molybdenum mononitride (MoN) [Pnma], Zn solute, element-rich limits at μi = μi(pure element) or where a vacancy formation energy reaches zero, other compounds neglected / r2SCAN (remark: this method missed its lab check; the perfect host can distort, which makes this less sure; this route is in doubt) / equilibrium activation energy of diffusion by Mo vacancies, from its most stable site (Mo-rich) 3.50 eV / equilibrium activation energy of diffusion by Mo vacancies, from its most stable site (N-rich) 2.47 eV